Compound, System, Functional, Remark, Initial-state ΔBE(O 1s) vs. the O mean in the defect-free film [eV], "O 1s BE shift (initial state only, same atom, defective minus pristine) [eV]"
amorphous InGaZnO4 with a low mass density of 5.53 g cm⁻³, "O atom (bonded to 1 In, 1 Ga and 1 Zn; 3.62 Å from the defect) at an O vacancy (charge 0; the missing O was bonded to 2 In, 1 Ga and 1 Zn; nearest metals Zn at 1.5 Å, Ga at 1.6 Å, In at 2.3 Å, In at 2.6 Å and Zn at 3.8 Å)", r2SCAN, not checked against measurements; a learned potential made the glass; with the core hole its sign may differ, -0.27, -0.02